Simulation summary

* tantalum disulfide (0001) on nickel diantimonide (010): r2SCAN+rVV10 work of separation 0.550 J/m², shortest distance across 2.62 Å, contact potential 1.48 eV
* ruthenium dioxide (100) on calcium fluoride (110): r2SCAN+rVV10 (remark: this method failed a lab check: work of separation) work of separation 0.730 J/m²